At the r²SCAN level, Ca3LaH9 (P-3m1, no. 164) shows a formation energy ΔEcp relative to the most competing phases of 38 meV atom⁻¹.
According to r²SCAN, Al4SiC4 (P63mc) has a formation energy ΔEcp relative to the most competing phases of 51 meV atom⁻¹ and a cohesive energy Ec of 5.69 eV/atom.
According to r²SCAN, Zr19C16As4 (C2/m, no. 12) has a formation energy ΔEcp relative to the most competing phases of 50 meV atom⁻¹ and an electronic DOS g(EF) of 0.27 per eV per atom.
According to r2SCAN+U, NaCuO2 (Cmcm) has a formation energy ΔEcp relative to the most competing phases of 12 meV atom⁻¹.
According to r²SCAN, Ir3Sb3Te8 (Cmcm, no. 63) has a formation energy ΔEcp relative to the most competing phases of 82 meV atom⁻¹ and an electronic DOS g(EF) of 0.22 per eV per atom.
At the r2SCAN+rVV10 level, Na2HfGeO5 (Cmc21, no. 36) shows a formation energy ΔEcp relative to the most competing phases of 11 meV atom⁻¹.
At the r2SCAN+rVV10 level, Au5RuSb5BrF36 (P-1, no. 2) (remark: with spin-orbit coupling) shows a formation energy ΔEcp relative to the most competing phases of 86 meV atom⁻¹.
According to r²SCAN, InGaO3 (Pnma, no. 62) has a formation energy ΔEcp relative to the most competing phases of 58 meV atom⁻¹.